DFT results

[DFT (PBEsol)] RuMo2Se4 (P-1): atomic volume = 20.7 Å^3/atom
[r²SCAN+rVV10] RbFeVO4 (No. 82): atomic volume = 17.6 Å^3/atom
[r²SCAN+rVV10] Cs4Au2(CN)Cl (R3m): heat of formation = -0.77 eV per atom
[r2SCAN meta-GGA] CdCr5S8 (No. 119): largest local moment = 3.29 μB, J_s = 0.71 T, min(E_non-FM) − E_FM = 5 meV per magnetic atom